ωB97X-D3(BJ) predicts that the homogeneous gas reaction Al(C2H5)3 + CH3 → Al(C2H4)(C2H5)2 + CH4 (abstraction route) has a Hirshfeld charge on the Al in the first product of 0.48 e, a C-H distance (new bond in the second product) of 1.10 Å, a C-H Mayer bond order (new bond in the second product) of 1.00 and a Hirshfeld charge on the C in the second product of -0.17 e.

r2SCAN meta-GGA predicts that rhombohedral InGaZnO4 (R3m) with F substituting for 6.25% of the O (3.1×10²¹ dopants per cm³) (crystal with Ga and Zn in separate layers, periodic array of neutral dopants, site beside 1 Ga and 3 Zn, at the undoped r2SCAN lattice, site symmetry 3m) (remark: not checked against measurements; another form is close in energy, and other methods may prefer it) has a lattice strain along c if the cell were freed of 1.164 %, a lattice strain perpendicular to c if the cell were freed of 0.442 %, a linear lattice strain per dopant density of 2.23 Å³ and a calculated change in the band gap from the dopants' lattice strain alone of -0.091 eV.

r2SCAN meta-GGA predicts that oxygen vacancy in amorphous gallium–zinc oxide (Ga:Zn atomic ratio 2:1) (EF = E_CBM, μ = ½E(O2)) (remark: a learned potential made the glass; not checked against measurements) has a standard deviation over samples of the formation energy at the most stable site (charge +2) of 0.28 eV and a standard deviation over samples of the formation energy at the most stable site (charge 0) of 0.16 eV.

r2SCAN+rVV10 predicts that H2O adsorbed on a full inhibitor layer of (dimethylamino)trimethylsilane (bound by SiMe3(NMe2) + H* → SiC3H9* + C2H7N; 2.7 per nm²) on a-WO3 surface (4.1 OH nm⁻²) representing the native oxide of tungsten (simulation cell cross-section 1.46 nm²) (remark: this method missed its lab check on layers' densities and losses; one patch of a glass that a learned potential made) has a molecular adsorption energy (negative if bound) of -0.45 eV.

r2SCAN+rVV10 gives Hf(NMe2)4 adsorbed on bare β-Mo2N(001) (associative (non-dissociative) adsorption at 0.69 nm⁻²) (remark: the surface is metastable, as it has a lower form) a shortest bond from adsorbate Hf to surface Mo of 2.92 Å, a shortest bond from adsorbate N to surface Mo of 2.25 Å, a shortest bond from adsorbate Hf to surface N of 2.28 Å, a largest change in Hf-N bond length on adsorption of 0.190 Å, a largest change in C-N bond length on adsorption of 0.026 Å and a largest change in C-H bond length on adsorption of 0.023 Å.

rev-vdW-DF2 predicts that cyclo[CH(O)CHCHCHCH]* + O* → cyclo[CCHCH(O)CHCH]* + OH* on Mo(321) (remark: this method missed its lab check) has an activation barrier from the separately adsorbed reactants of 1.48 eV.

r2SCAN meta-GGA gives a Zn atom (bonded to 5 O; 2.93 Å from the defect) at interstitial H (charge -1; as a hydroxyl; nearest metals Zn at 2.3 Å, Zn at 2.4 Å, Ga at 2.4 Å, Zn at 2.7 Å and Zn at 2.9 Å) in amorphous 1:3:6 indium-gallium-zinc oxide (remark: not checked against measurements; a learned potential made the glass; metals trap two of the electrons, and in HSE06 such forms are almost never as stable as charge +1; without the cell's charged background, about 0.2 eV higher per unit of positive charge; with the core hole its sign may differ) an initial-state Zn 1s binding-energy shift (relative to its element's mean in the defect-free film) of -0.38 eV and an initial-state Zn 1s binding-energy shift (relative to the same atom without the defect) of 0.20 eV.

transition-state theory on ωB97M-V//r2SCAN+rVV10 predicts that the reaction Ru(acac)2(CO)2 → Ru(acac)2(CO)* + CO (Ru(acac)2(CO)2 = bis(acetylacetonato)dicarbonylruthenium) at a full inhibitor layer of (dimethylamino)trimethylsilane (bound by SiMe3(NMe2) + H* → SiC3H9* + C2H7N; 2.8 per nm²), less one molecule per cell, on a-SiO2 slab with 4.1 surface OH per nm² (cell footprint 1.45 nm², gas pressure set to 10 Pa) (remark: not checked against measurements; an unconfirmed saddle; crowded by its periodic images; one patch of a glass that a learned potential made; the slab has a lower form; with estimated vibrations) has a log10 of the net rate per site in s⁻¹, ignoring competing reactions (150 °C) of -14.0, a log10 of the net rate per site in s⁻¹, ignoring competing reactions (250 °C) of -12.0 and a log10 of the net rate per site in s⁻¹, ignoring competing reactions (350 °C) of -10.7.

PBE0-D3(BJ)/SMD//B3LYP-D4 predicts that the aqueous cleavage of the Ge-Si bond of Ge(OSiH3)3-SiH3 (a cluster model of SiGe under its native oxide) by HF (associative pathway, second alternative to the lowest one located, 3 additional explicit waters, etchant concentration 1 mol/L) (remark: this method missed its lab check; ωB97M-V's barriers for Ge and SiGe are far above those from measured etch rates) has a Gibbs energy barrier at 25 °C (largest rise from the reactants or any minimum reached first) of 196.9 kJ/mol.

HSE06 (partly with r2SCAN force constants) + T-matrix and Boltzmann transport gives a vacancy on the P sublattice of cubic indium(III) phosphide (space group No. 216) (charge state +3, free-carrier scattering neglected) (remark: the same calculation in r2SCAN missed its lab check on dopants that give free carriers; the defect's scattering is probably a little low; a lower structure may have been missed; this charge state may not be the stable one) a lattice thermal conductivity at 300 K (1e17 defects/cm³) of 70.2 W/(m K), a lattice thermal conductivity at 300 K (1e18 defects/cm³) of 60.9 W/(m K), a lattice thermal conductivity at 300 K (1e19 defects/cm³) of 37.6 W/(m K), a lattice thermal conductivity at 300 K (1e20 defects/cm³) of 17.2 W/(m K) and a lattice thermal conductivity at 300 K (1e21 defects/cm³) of 6.03 W/(m K).

rev-vdW-DF2 gives an antiparallel bilayer of MgCl2 on H-MoTe2 sliding from AbA BaC to AbA CbA stacking (stacking listed bottom to top, anions in uppercase, layers strained to a common in-plane lattice constant) (remark: not checked against measurements) a lattice constant of 3.558 Å, a change in the electrostatic potential step (vacuum above minus below) of 21.9 mV and a switchable 2D polarization (half the magnitude of the change in the vertical dipole per area) of 0.097 pC/m.

PBE0-D3(BJ)/SMD//B3LYP-D4 gives the aqueous reaction with reactants HCl and Ge(OH)(GeH3)3 and products H2O and GeCl(GeH3)3 (1 M in pure H2O, no dissociation, no explicit solvent waters) (remark: checked against only a few measurements) a Gibbs energy of reaction at 25 °C of -65.1 kJ/mol.